DFT results

We ran r²SCAN+D3(BJ)-ATM on the (110) face of ScNbRuRh in F-43m, cubic (13.4 Å film) and found that its surface energy σ is 2.01 J/m^2.
When the (110) face of CaLa3Pt2 in Pmc21, orthorhombic (4.3 Å film) is calculated with PET-OMat-S (machine-learned potential), the surface energy σ is 0.54 J/m^2.
When the (010) face of Y2Cu2Ga in C2/c, monoclinic (10.8 Å film) is calculated with r²SCAN+SOC (remark: doubtful: it includes the strain energy of another functional's geometry), the surface energy σ is 1.35 J/m^2.
We ran DFT-r2SCAN on the (010) surface of SrTa2O6 in C2/m (5.8 Å film) and found that its surface energy σ is 1.02 J/m^2.